compound  system  theory  remark  length of the hop over the barrier [Å]  largest net move of an atom of the glass in the hop over the barrier [Å]  barrier of that single hop from its shallower side (at coarser settings) [eV]  barrier of that single hop from its deeper side (at coarser settings) [eV]
amorphous Y2O3  one Ar atom, at one cell's bottleneck, in a ring of 5 Y and 5 O atoms, centred 1.61 Å from the nearest atom of the undisturbed glass, closest contact Ar to O 2.66 Å  r2SCAN+rVV10  a learned potential made the glass; bonds of the glass change; one of the path's saddles is unconfirmed, so the barrier may be too low; a lower path may be missing  2.1  1.2  0.18  0.44
amorphous Sc2O3 network  one Kr atom, at one cell's bottleneck, in a ring of 5 Sc and 5 O atoms, centred 0.7 Å from the nearest atom of the undisturbed glass, closest contact Kr to Sc 2.52 Å  r2SCAN+rVV10  a learned potential made the glass; bonds of the glass change; counted from a lower form of the glass; one of the path's saddles is unconfirmed, so the barrier may be too low; a lower path may be missing  3.0  2.2  0.03  3.41
amorphous GeSe2 network  one NH3 molecule, at one cell's bottleneck, centred 2 Å from the nearest atom of the undisturbed glass, closest contact H to Se 2.40 Å  r2SCAN+rVV10  a learned potential made the glass; a lower path may be missing; the top is approximate, as no saddle converged  4.3  1.2  0.02  0.66
amorphous ZrSiO4 network  one N2 molecule, at one cell's bottleneck, in a ring of 3 Zr, 4 Si and 7 O atoms, centred 1.59 Å from the nearest atom of the undisturbed glass, closest contact N to O 2.41 Å  r2SCAN+rVV10  a learned potential made the glass  5.6  1.1  1.10  2.78
amorphous SnO2 network  one H2O molecule, at one cell's bottleneck, in a ring of 5 Sn and 5 O atoms, centred 0.96 Å from the nearest atom of the undisturbed glass, closest contact H to O 1.33 Å  r2SCAN+rVV10  a learned potential made the glass; bonds of the glass change; for the intact gas, which may also react with the glass; the barrier is only a lower bound for its path  2.1  0.7  0.12  1.49
amorphous MgSiO3 network  one triplet O2 molecule, at one cell's bottleneck, in a ring of 3 Mg, 2 Si and 5 O atoms, centred 1.54 Å from the nearest atom of the undisturbed glass, closest contact O to Mg 1.97 Å  r2SCAN+rVV10  a learned potential made the glass; bonds of the glass change; the search can miss sites where the gas takes an electron or reacts; the gas is partly an ion, which semilocal DFT favours; a lower path may be missing  3.3  1.1  0.60  1.10